Formula; Space group; Case; expt.; Method; Remark; Result
Co7Hf4Ge6; Im-3m; neutral vacant Hf site, calculated in a cell of 34 atoms; -; PBEsol; -; DOS within ~0.4 eV of E_F 0.493 states/eV per atom
GdCl3; P63/m; -; saturation moment per atom = 1.75 μB; LDA; -; magnetic moment per atom 1.75 Bohr magnetons per atom
NbTaN2 (11-20); P-6m2; d_slab = 5.9 Å; -; PBE; -; E_vac − E_F 3.94 eV
GaInAs2; P3m1; neutral antisite In on the As sublattice (next to 3 Ga and 1 In), calculated in a cell of 36 atoms; -; PBEsol; -; calculated HOMO-LUMO gap 0.000 eV
CoMnLa2Si2; P-4m2; -; -; PBEsol; doubtful; DOS within ~0.4 eV of E_F 0.852 states/eV per atom
NiCoV2SiGe; I212121; -; -; r2SCAN; doubtful: it includes the strain energy of another functional's geometry; energy of mixing ΔE_mix (reference states: V2CoNiSi2 and V2CoNiGe2, both in space group P-4m2) -0.465 meV/atom
Sn7Ge; P-43m; -; -; PBE+D3(BJ); -; atomic volume 34.2 A^3/atom
Bi2O2Te; I4/mmm; (101) surface, 7.7 Å film; -; PBE; -; IP 4.17 eV
As2Se3; -; two-dimensional (2D) nanosheet; -; HSEsol; -; IP 5.56 eV
TiNb7N8; Pmm2; -; -; PET-OMat-S (machine-learned potential); -; "G_VRH 163.1 GPa; isotropic Young's modulus in the Voigt–Reuss–Hill (VRH) scheme 416.4 GPa; ν_H 0.277"
NbTaK2O6; Fm-3m; -; -; SevenNet-0+D3(BJ) (machine-learned potential); -; ΔE_f -2.65 eV atom⁻¹
Al2AsSb; P3m1; substitutional Te on the As site, substituted fraction x = 1/9; -; PBEsol0; -; "calculated widest DOS gap near the Fermi level E_F 0.604 eV; calculated HOMO-LUMO gap 0.159 eV; net μ_spin per cell 1 μB; maximum local spin moment 0.038 μB"
zircon (ZrSiO4); -; (110)-oriented surface, d_slab = 9.4 Å; -; PBEsol; -; IP 7.84 eV
Nb6AsP5; Imm2; (010) surface, 5.0 Å film; -; PBEsol; -; DOS within ~0.2 eV of E_F 0.870 states/eV per atom
AlGa2P3 (010); Imm2; d_slab = 17.5 Å; -; PBE; -; E_vac − E_CBM 4.35 eV
BiAuNi2 (110); Fm-3m; d_slab = 8.9 Å; -; PBEsol; -; "average nearest-neighbor distance 2.612 angstrom; film thickness t from the outermost nuclear positions 7.567 angstrom; separation of the closest pair of atoms 2.582 angstrom"
YB2C2; P4/mbm; substitutional Ta on the Y site, substituted fraction x = 1/8; -; r2SCAN; -; substitution energy 3.86 eV
In4P2AsSb (010); Cm; d_slab = 8.6 Å; -; PBEsol; -; E_vac − E_CBM 3.96 eV
Al2Cu3 (001); C2/m; d_slab = 8.6 Å; -; PBE; -; surface energy per unit area 1.37 J/m²
InYH6O6; P-6; -; -; PBEsol; doubtful; hole effective mass (harmonic mean over directions) 1.094 m₀
Sn2SiGe5; Ima2; -; -; LDA; -; DOS within ~0.4 eV of E_F 0.098 states/eV per atom
Pt4GeSi3; Pmc21; neutral interstitial Pt, calculated in a cell of 32 atoms; -; PBE; -; displacement d_max of the most displaced host atom 0.514 angstrom
ZnN2O6; Pa-3; substitutional Al on the Zn site, substituted fraction x = 1/4; -; PBE; -; "calculated widest DOS gap near the Fermi level E_F 3.046 eV; calculated HOMO-LUMO gap 0.000 eV"
Zr2TiHfO8; I-42m; neutral antisite Ti on the Zr sublattice, 24-atom cell, μ_i = μ_i(pure element); -; RPBE; doubtful: it includes the strain energy of another functional's geometry; energy of formation 1.12 eV